Calculated properties

We ran r2SCAN on a (211) slab of cubic AgTlY$_{2}$ (space group Fm-3m) and found that its surface energy γ is 1.13 J/m^2. We ran r2SCAN on tetragonal LaMgSb$_{2}$ (space group P4/nmm) and found that its formation energy is -0.92 eV per atom. We ran r2SCAN, without spin-orbit coupling, over all directions on Mg3ZnS4 (space group I-42m) and found that its electron effective mass is 0.27 m_0. We ran r2SCAN+rVV10 on tetragonal AuInTe$_{2}$ (space group I-42d) and found that its average volume per atom is 32.9 Å³ per atom.